Calculated properties

When orthorhombic Sc3Au2Ga3 (Cmcm, No. 63) is calculated with DFT-r2SCAN, the interband ε2 at 3 eV is 12 and the interband ε2 at 5 eV is 11.